DFT results

| crystal | space group | system | theory | remark | result |
|---|---|---|---|---|---|
| a-SiO₂ surface at a coverage of 4.1 OH/nm² | - | band of the C-H stretch of CH bonded to two C and Ru (5 modes per cell) at the reacting site before the step O-H* + O-Ru(C5H5)* → (O)2Ru* + CpH (earlier: RuCp2 binds at O-H and loses Cp as CpH), computational cell 1.5 nm² in area | PBEsol | such values missed their lab check in r2SCAN+rVV10; one small patch, and a learned potential made the glass | intensity-weighted ⟨ν̃_harm⟩ 3136 cm⁻¹ |
| wurtzite GaN | - | substitutional Si on the Ga site adjacent to the N self-interstitial (Si_Ga–Nᵢ), charge +1, Cs symmetry, local vibrational mode: the 5th highest of 11, mostly of atoms other than the defect's N and Si | r²SCAN | may lie within the host's longitudinal optical band | ω_harm 771 cm⁻¹; harmonic wavenumber after ¹⁴N → ¹⁵N isotopic substitution at the defect N atom 770 cm⁻¹; harmonic wavenumber for ²⁸Si → ³⁰Si isotopic substitution at the Si atom of the defect 769 cm⁻¹ |
| HfO₂ | #29 | substitutional C on the O site adjacent to an O-site vacancy (CO–VO), charge +2, at a 3-fold site of O, C1 symmetry, local vibrational mode: the only one, an asymmetric O-C-Hf stretch | PBEsol at r²SCAN's lattice | its lab check passed, but had no case like this | ω_harm 922 cm⁻¹ |
| Si-I | - | substitutional B dopant adjacent to a Co interstitial (B_Si–Coᵢ), charge 0, C3v symmetry, local vibrational mode: the highest of 2, mainly a stretch of Si-B | RPBE at r²SCAN's lattice | - | harmonic mode frequency ω (64-site supercell, Brillouin zone sampled at one point) 680 cm⁻¹ |
| NH₂/NH-terminated β-Si₃N₄(10-10) (4.5 NH₂ nm⁻², 4.5 NH nm⁻²) | - | band of the N-H stretch of weakly hydrogen-bonded NH bonded to two Si (3 modes per cell) at the reacting site after the step N-H* + HfCl4 → N-HfCl3* + HCl, computational cell 1.3 nm² in area | r²SCAN+rVV10 | such values missed their lab check in r2SCAN+rVV10; the product may have lower forms | intensity-weighted ⟨ν̃_harm⟩ 3488 cm⁻¹; harmonic frequency of the deuterated isotopologue (D replacing H) 2550 cm⁻¹ |
| pristine Ru(0001) slab | - | band of the rock of CH3 bonded to C (mixed with the twist of CH2 bonded to C and Zn; the highest in wavenumber of 4 such; one mode per cell) at the reacting site after the step ZnEt2 → ZnEt* + Et*, computational cell 1.0 nm² in area | r²SCAN+rVV10 | such values missed their lab check in r2SCAN+rVV10; the product may have lower forms | harmonic vibrational wavenumber ν̃ 1238 cm⁻¹; harmonic frequency of the deuterated isotopologue (D replacing H) 972 cm⁻¹ |